First-principles data

crystal, space group, system, theory, remark, result
"Y,F-codoped polar orthorhombic ZrO2 (Pca2₁) with Y on 12.5% of cation sites and F on 6.25% of anion sites", -, "cell and ions relaxed to zero stress, single Zr28Y4O60F4 SQS cell", r2SCAN, -, mean static permittivity (at fixed strain) 24.5; static permittivity along the long axis a (at fixed strain) 21.2; static permittivity along b (at fixed strain) 25.7; static permittivity along the polar axis c (at fixed strain) 26.7
hexagonal GaN, -, "complex formed by a substitutional Ge impurity at the Ga site and a Ga monovacancy, charge -1, spin 1/2, about Cs symmetry, nucleus: N with 3 Ga at 1.92 Å, with the most spin", HSE06, -, net p spin on the atom (in its PAW sphere) 0.542 electrons
In-substituted wurtzite AlN (8.33% cation-site substitution), -, "(0001) film, -1% biaxial strain, Al44In4N48 SQS cell, homogeneous polarization switching via the h-BN-like structure", HSE06 on r2SCAN+rVV10 geometries, not checked against measurements, switching barrier 548.3 meV per formula unit
V, Im-3m, "interstitial C atom, ground-state configuration, C adjacent to 6 V", r2SCAN, "run without spin, though r2SCAN would give the crystal moments", vibrational energy ħω of C in the fixed host (lowest of three modes) 72 meV; vibrational energy ħω of C in the fixed host (middle of three modes) 72 meV; vibrational energy ħω of C in the fixed host (highest of three modes) 96 meV
gaseous RuH(CO)3, -, name: tricarbonylhydridoruthenium, binary-encounter-Bethe (BEB) theory on Hartree-Fock orbitals with an ωB97M-V threshold, not checked against measurements; Hartree-Fock's electronic state may differ from DFT's, total electron-impact ionization cross section at 10 eV 0.0932 Å²; total electron-impact ionization cross section at 12 eV 0.568 Å²; total electron-impact ionization cross section at 15 eV 1.71 Å²; total electron-impact ionization cross section at 20 eV 3.73 Å²; total electron-impact ionization cross section at 30 eV 7.77 Å²; total electron-impact ionization cross section at 50 eV 11.5 Å²
surface reaction SiN(CH3)2* + H* → HN(CH3)2* + Si* on the Si-terminated NbSi2(10-12) surface, -, -, RPBE//rev-vdW-DF2, not checked against measurements, reaction energy (each species adsorbed separately) 0.49 eV
gaseous CHI3, -, name: triiodomethane, CCSD(T)//ωB97X-D3(BJ), -, vertical ionization energy 9.11 eV
amorphous indium gallium zinc oxide with an atomic ratio of In:Ga:Zn = 5:1:6, -, "Zn atom (neighbours O at 1.97, 2.00, 2.09 and 2.19 Å; H at 1.82 Å; nearest metal In at 3.02 Å; 1.82 Å from the defect) at an O vacancy holding two H (charge 0; as two H on metals; the missing O was bonded to 1 In and 3 Zn; nearest metals Zn at 1.9 Å, Zn at 1.9 Å, In at 2.1 Å, Zn at 2.2 Å and In at 3.6 Å)", LAK on r2SCAN geometries, such values missed their lab check; a learned potential made the glass, quadrupole coupling C_Q of ⁶⁷Zn 23.8 MHz; field-gradient asymmetry η 0.54
a bilayer of α-In2Se3 (fourfold side down) in AbBcA BcCaB stacking, -, "sites lettered from the bottom, anions in capitals", optB86b-vdW, "not checked against measurements; rough, as the gap is nearly or fully closed; a layer's own planes slip at some shifts, so it may keep its form only by symmetry", electrostatic potential step (vacuum above minus below) -1932.5 mV; interlayer shear mode of rigid layers 13.9 cm-1; interlayer breathing mode of rigid layers 20.7 cm-1
monoclinic HfO2, -, "interstitial N atom, overall spin moment 1 μB when the defect charge is +2, 0 μB when it is +1", r2SCAN, from an extrapolated curve; such values missed their lab check, "relaxation energy (charge +2, from the geometry of charge +1) 1.67 eV; Huang Rhys factor (charge +2, from the geometry of charge +1) 51"
Al_ads on Al-terminated D0_22-Al3Ta(101), -, "most stable termination, unreconstructed", RPBE + transition-state theory with r2SCAN vibrations, the same calculation in r2SCAN missed its lab check on pure metals' adatoms; this ideal face wouldn't be stable in equilibrium, log10 of the defect's own diffusion coefficient in cm²/s at 300 °C (across [010]) -10.8
interstitial H in amorphous InGaZnO4 of low density (5.24 g/cm³), -, "charge +1, as a hydroxyl whose O is bonded to Ga at 1.93 Å, In at 2.36 Å, Zn at 2.44 Å, with the next O 2.7 Å from H", r2SCAN, a learned potential made the glass; this method's wavenumbers just missed their lab check, harmonic O-H stretch wavenumber 3732 cm-1; O-H bond length 0.967 Å; Bader charge of H 0.57 e